Simulation summary

Task: estimate the LDA+U result for CoLa2SrBaTe2O12 (space group R3) (remark: doubtful: it includes the strain energy of another functional's geometry).
Answer: ΔE_mix vs. R-3 Ba2La2CoTe2O12 and R-3 Sr2La2CoTe2O12 2.509 meV/atom